Simulation summary

We ran rev-vdW-DF2//r2SCAN+rVV10 on the reaction Hf(NMe2)4 → Hf(NMe2)3* + NMe2* (Hf(NMe2)4 = tetrakis(dimethylamido)hafnium) at a full inhibitor layer of hexafluoroacetylacetone (enol) (bound by Hhfac → C5HO2F6* + ½ H2; 2.7 per nm²) on bare Cu(111) surface (1.48 nm² surface unit cell) (remark: not checked against measurements; the inhibitors move aside, over an unknown barrier) and found that its reaction energy (from the separated reactants to the adsorbed products) is 1.32 eV. When TaNI₄* dissociation into TaI₄* and N* on the N-terminated ε-TaN(10-11) surface is calculated with r2SCAN+rVV10//rev-vdW-DF2 (remark: this method puts whole depositions too far uphill), the reaction energy (each species adsorbed separately) is 0.73 eV. We ran optB88-vdW//rev-vdW-DF2 on Al(C₂H₅)₂* → Al(C₂H₅)* + C₂H₅* on Al/Sc-terminated Al₃Sc(111) (remark: this method puts whole depositions too far uphill) and found that its reaction energy (each species adsorbed separately) is 0.07 eV. When the surface step CHCHCHC(CH)CHC* + O* → CCHCHC(CH)CHC* + OH* on the (111) face of rhodium is calculated with r2SCAN+rVV10//rev-vdW-DF2 (remark: not checked against measurements; the slab's lower magnetic state isn't used), the reaction energy (each species adsorbed separately) is 0.08 eV. When CH₃NCH* → CH₃NC* + H* on Ru(0001) is calculated with RPBE//rev-vdW-DF2 (remark: not checked against measurements), the reaction energy (each species adsorbed separately) is 0.01 eV. We ran rev-vdW-DF2 on the elementary step SiF₃N(CH₃)₂* + * → SiF₂N(CH₃)₂* + F* on tetragonal MoSi₂(112) with Si termination (remark: not checked against measurements) and found that its reaction energy (each species adsorbed separately) is -1.07 eV. We ran r2SCAN+rVV10//rev-vdW-DF2 on the reaction H2* → 2 H* on Al-terminated θ-CuAl2(001) (remark: not checked against measurements) and found that its reaction energy (each species adsorbed separately) is -0.10 eV. When the reaction Mo(CO)6 → Mo(CO)5* + CO* at a full inhibitor layer of butyltrihydroxysilane (bound by Si(nBu)(OH)3 → SiC4H11O3* + ½ H2; 5.4 per nm²), less one molecule per cell, on bare W(110) surface (1.48 nm² surface unit cell) is calculated with r2SCAN+rVV10 (remark: not checked against measurements; other bonds change too; the inhibitors move aside, over an unknown barrier; the reference layer relaxed to a lower form), the reaction energy (from the separated reactants to the adsorbed products) is 0.33 eV. We ran RPBE//r2SCAN+rVV10 on the reaction Cl* + H* → HCl(g) (recombinative desorption) at the two atoms of one dimer (Si-Cl and Sn-H) on otherwise bare Si(001)-(2×1) (surface cell area 2.36 nm²) (remark: not checked against measurements) and found that its reaction energy (to the separated products) is 1.44 eV, its reaction energy (to the adsorbed products, before desorption) is 1.45 eV and its desorption energy of the gaseous product is -0.01 eV. We ran r2SCAN+rVV10//rev-vdW-DF2 on CCN(a) → CN(a) + C(a) on the iridium (211) surface (remark: not checked against measurements) and found that its reaction energy (each species adsorbed separately) is -0.76 eV. We ran r2SCAN+rVV10//rev-vdW-DF2 on the reaction CH3CH2CHC* → CH3CHCHC* + H* on Co/Si-terminated CoSi(100) (remark: not checked against measurements; the slab's lower magnetic state isn't used) and found that its reaction energy (each species adsorbed separately) is 0.06 eV. We ran r2SCAN+rVV10 on the etch step (*N)3SiF + H2O(g) → (*N)2SiF(OH) + *NH (H2O breaking the Si-N back bond) on amorphous Si₃N₄ with surface concentrations [F] = 4.3 nm⁻² and [NH] = 4.3 nm⁻² (Si center, neighbors before reaction F (1.58 Å), N (1.73 Å), N (1.77 Å) and N (1.80 Å), scission of the 1.80 Å bond, 1.16 nm² cell) (remark: not checked against measurements; its edge-sharing tetrahedra may be unusually reactive; one patch of a glass that a learned potential made; one site of one small amorphous model; the surface is metastable, as it has a lower form) and found that its reaction energy (from the separated reactants to the product) is -1.69 eV. We ran ωB97M-V//r2SCAN+rVV10 on the reaction O-Hf(C5H5)(NMe2)2* + OH → O-Hf(C5H5)(NMe2)(OH)* + NMe2 (ligand's substitution by a radical; following O-H* + HfCp(NMe2)3 → O-Hf(C5H5)(NMe2)2* + HNMe2; the grafted Hf is bonded to one O of the surface) on hydroxylated α-cristobalite SiO₂(101) with 4.9 single silanols per nm² (surface cell area 1.63 nm²) (remark: not checked against measurements) and found that its reaction energy (from the separated reactants to the separated products) is -1.64 eV. We ran r2SCAN+rVV10//rev-vdW-DF2 on C₂H₆* dissociation to C₂H₅* + H* on Si-terminated RhSi(011), a MnP-type structure indexed with b < a < c (remark: not checked against measurements) and found that its reaction energy (each species adsorbed separately) is -0.42 eV. We ran RPBE//rev-vdW-DF2 on dissociation of adsorbed CH₃NH₂ into CH₂NH₂* and H* on Si-terminated C54 TiSi₂(111) (remark: not checked against measurements) and found that its reaction energy (each species adsorbed separately) is 0.33 eV. When the reaction Mo((CH3)3CN)2Cl* → Mo((CH3)3CN)2* + Cl* on Mo(110) is calculated with RPBE//rev-vdW-DF2 (remark: this method puts whole depositions too far uphill; a ligand is bound by another atom than usual), the reaction energy (each species adsorbed separately) is -0.79 eV.